vdW-DF-cx run on MgPt₂In (P4/mmm) finished: DOS near E_F (about ±0.4 eV) = 0.304 states/eV per atom
HSE run on orthorhombic calcium stannate, substitutional S impurity at the O site (next to 2 Ca and 2 Sn), 1 in every 24 substituted finished: computed maximum gap around the Fermi energy = 3.351 eV, computed E_LUMO − E_HOMO = 3.351 eV; vs experimental value: undoped CaSnO3 (orthorhombic perovskite, Pnma): band gap 4.4 eV
DFT-LDA run on Y₆In₂CO (Fm3̄m), substitutional S impurity at the O site, 1 in every 4 substituted finished: DOS near E_F (about ±0.4 eV) = 0.417 states/eV per atom
BEEF-vdW run on MnCo2Al (Fm-3m), (110) surface, 8.0 Å film finished: E_vac − E_F = 4.88 eV
HSE run on PtAg2Cu3 (R3m), (11-20) surface, 8.1 Å film finished: DOS near E_F (about ±0.2 eV) = 0.303 states/eV per atom
rMS-RPBEl run on InAl₅As₃Sb₃ (P3m1), substitutional Ge impurity at the Sb site (site 3 of 3), 1 in every 9 substituted (remark: doubtful) finished: energy of substitution = 0.52 eV
r²SCAN run on La2PdZnAs2O2 (P-4m2) finished: a-axis length = 4.103 angstrom, unit cell dimension c = 8.933 angstrom
HSE run on Mg₂PbSnS₄ (P2/m), neutral interstitial Sn, 32-site supercell finished: maximum host-atom displacement = 2.112 angstrom